{"compound": "Fm-3m Pt(111) on Pm-3m YZn(111), fit 3", "method": "r²SCAN+rVV10", "ideal work of separation (W_sep) [J m⁻²]": 5.23, "d_min (film–substrate) [angstrom]": 2.62, "ΔΦ (Pt relative to YZn) [eV]": 3.15}
{"compound": "film of I41/amd Sn(110) on I4/mcm CuAl2(110), fit 2", "method": "r²SCAN+rVV10", "ideal work of separation (W_sep) [J m⁻²]": 1.67, "d_min (film–substrate) [angstrom]": 2.61, "ΔΦ (Sn relative to CuAl2) [eV]": 0.0837}
{"compound": "film of R32 Ni3S2(01-12) on P42/mnm Bi2MgO6(110)", "method": "r²SCAN+rVV10", "remark": "this method failed a lab check: work of separation", "ideal work of separation (W_sep) [J m⁻²]": 2.63}
{"compound": "film of C2/m SrBi2O4(100) on P63/mmc SrAgP(10-14)", "method": "r²SCAN+rVV10", "ideal work of separation (W_sep) [J m⁻²]": 0.487, "d_min (film–substrate) [angstrom]": 2.71, "potential step due to the interface dipole [eV]": -1.04}
{"compound": "film of Fm-3m Xe(111) on P-3m1 SrMg2As2(0001)", "method": "r²SCAN+rVV10", "ideal work of separation (W_sep) [J m⁻²]": 0.171, "d_min (film–substrate) [angstrom]": 3.43, "potential step due to the interface dipole [eV]": -0.854}
{"compound": "film of F-43m GaP(110) on P-3m1 CaMg2As2(0001)", "method": "r²SCAN+rVV10", "ideal work of separation (W_sep) [J m⁻²]": 0.802, "d_min (film–substrate) [angstrom]": 2.45, "potential step due to the interface dipole [eV]": 1.56}
{"compound": "film of Fm-3m Ag(110) on Pmn21 AgCu2PS4(010)", "method": "r²SCAN+rVV10", "remark": "this method failed a lab check: work of separation", "ideal work of separation (W_sep) [J m⁻²]": 0.834}
{"compound": "P2/c ScTaO4(010) on P42/mcm AgTaF6(001)", "method": "r²SCAN+rVV10", "ideal work of separation (W_sep) [J m⁻²]": 0.908, "d_min (film–substrate) [angstrom]": 2.30, "potential step due to the interface dipole [eV]": 0.654}